Simulation summary

When a neutral Sr vacancy (11-fold site) in Sr2PdGe2 in C2/m (30-atom cell) is calculated with DFT-r2SCAN, the mean radial displacement of the defect's first coordination shell (positive outward) is 0.020 Å and the largest atomic shift in the host crystal is 0.155 Å. When a neutral Ge-on-Ga antisite in Ga6Ge5 in R-3c (44-atom cell) is calculated with SCAN, the computed ε(lowest unoccupied) − ε(highest occupied) is 0.000 eV. When Ag2HgGeSSe3 in Cm is calculated with DFT-HSE06, the computed largest gap near EF is 0.754 eV and the computed ε(lowest unoccupied) − ε(highest occupied) is 0.754 eV. We ran DFT (LDA) on the (11-20) surface plane of ordered Ga0.8Al0.2As0.8Sb0.2 in R3m (6.1 Å slab) (remark: doubtful: it includes the strain energy of another functional's geometry) and found that its specific surface energy is 0.80 J/m^2. We ran DFT-PBEsol on the neutral Ge self-interstitial (Ge(i)) in AsGeLa2Ni2 in P-6m2 (24-atom cell, chemical potentials of the pure elements) (remark: doubtful: a reported test of magnetic order or of stability may not show what is said of it) and found that its ΔEf is 0.32 eV. We ran vdW-DF2 on a neutral B interstitial (B(i)) in CoFe2Mn2 in I4/mmm (25 atoms per supercell) and found that its electronic density of states near the Fermi level (within about 0.4 eV) is 1.319 states/eV per atom, its spin polarization ratio near the Fermi energy is 9.23 %, its M_tot per cell is 39.71 μB and its maximum local spin moment is 2.453 μB. When Cr2O8ScY in I-4m2 is calculated with DFT-HSE06 (remark: doubtful: it includes the strain energy of another functional's geometry), the ΔHf is -2.51 eV/atom. We ran DFT-PBEsol on a thin film exposing the (101) face of CCo4Ga2Mn2 (~8 Å thick, indexed on the ordered crystal's axes, outermost Co replaced by Rh) and found that its magnetic moment per atom is 0.73 μB/atom. We ran DFT-r2SCAN on ordered Ta0.5Nb0.5Ge2 in C2/m and found that its average volume per atom is 16.2 Å3/atom. When Y2RhSn in P21/m is calculated with DFT (LDA), the electronic density of states near the Fermi level (within about 0.2 eV) is 0.523 states/eV per atom. We ran HSEsol on the (1 0 0) surface plane of AuCs2H5 in I4mm (6.2 Å slab) and found that its computed band gap is 2.63 eV. When the neutral Cu self-interstitial (Cu(i)) in Ag4Cu3 in R3m (28 atoms per supercell) is calculated with DFT-r2SCAN, the largest atomic shift in the host crystal is 2.868 Å. We ran PET-MAD-S 1.6 (machine-learned potential) on Mo4Al3SiGe4 in Imm2 and found that its G_VRH is 129.2 GPa, its aggregate Young's modulus Y (VRH) is 307.1 GPa, its highest Γ-point phonon frequency of the simulation cell is 347.3 cm^-1, its mixing enthalpy with respect to I4mm MoAlGe and I4mm MoSiGe is -9.547 meV/atom, its Poisson's ratio (Voigt–Reuss–Hill average) is 0.188 and its polycrystalline longitudinal sound velocity is 6.745 km/s. We ran DFT-HSE06 on a Sn-on-Bi substitution (SnBi) (site 1 of 3) in ordered Hf0.25Zr0.75Bi in Pmmn (on 1 of 16 sublattice sites) and found that its substitution energy is 0.15 eV. When the (11-20) surface plane of GeRuTa in P-6m2 (8.5 Å slab) is calculated with DFT-PBEsol, the specific surface energy is 2.57 J/m^2. When S2Se2SnTa in P-1 is calculated with HSE06+D3(BJ), the electronic density of states near the Fermi level (within about 0.4 eV) is 0.261 states/eV per atom.